DFT results

Within hybrid DFT (HSE06), the neutral point defect V_P (site 2 of 3) in Al5 As3 Ga1 P3 (space group No. 25) (simulation box of 24 atoms) is found to have a calculated widest gap near the Fermi level of 1.032 eV and a calculated gap between filled and empty levels of 0.000 eV.
Cr9CoIr2 (space group Immm) was studied in rMS-RPBEl, where its density of states within about 0.4 eV of the Fermi level equals 1.020 states/eV per atom, its spin polarisation near the Fermi level equals 3.35 % and its largest spin moment on one atom equals 1.568 μB.
Within DFT (r2SCAN), the (001) surface of Y2Al3Si2 (space group C2/m) (12.9 Å film) is found to have a mean distance to the nearest neighbour of 2.676 Å, a distance between the film's outermost nuclei of 11.30 Å and a shortest distance between two atoms of 2.378 Å.
Within MACE-MPA-0 (machine-learned potential), Au2AgZn4 (space group R-3m) is found to have a volume of 17.4 Å³ per atom.
The point defect Se_Ge in scheelite-type ZrGeO4 (sublattice concentration 1/4) was studied in N12, where its substitution energy equals 4.62 eV.
Within hybrid DFT (HSE06), the point defect Mn_Ge in ilmenite-type ZnGeO3 (space group No. 148) (sublattice concentration 1/8) is found to have a substitution energy of 0.15 eV.
Within r2SCAN+SOC, the (010) surface plane of Al1 Ga1 Pt1 Sc1 (space group No. 36) (thickness t = 9.7 Å) is found to have a surface energy of 1.52 J/m².
ordered RuAl0.5Ga1.5 (space group No. 5) was studied in PET-OMat-S+D3(BJ) (machine-learned potential), where its formation energy equals -0.48 eV per atom.
A 2D slab of Nb1 Te3 (space group No. 63) (2-layer slab) was studied in DFT (LDA), where its work function equals 5.11 eV.
Within r2SCAN+D3(BJ)-ATM, Al1 P1 S1 Zn1 (space group No. 160) is found to have an electron effective mass of 0.37 electron masses.
The neutral point defect H_i in Sb2 Sn2 Te5 (space group No. 164) (relative to the pure elements, supercell of 36 atoms) was studied in r2SCAN+rVV10, where its formation energy equals 1.24 eV.
The (001) surface plane of N1 Ta3 Zn2 (space group No. 213) (thickness t = 6.9 Å) was studied in r2SCAN+rVV10, where its surface energy equals 3.22 J/m².